Ti4Cd3 (space group #191) by SevenNet-0 (machine-learned potential) -> elastic constant C44 23.77 GPa, Poisson's ratio (Hill average) 0.352, longitudinal speed of sound in a polycrystal 4.744 km/s, transverse speed of sound in a polycrystal 2.267 km/s, elastic Debye temperature 285.5 K
La2Pd2SnAs (space group #187), at 2 GPa by HSE -> lowest optical phonon at the zone centre (negative if imaginary) 13.67 cm⁻¹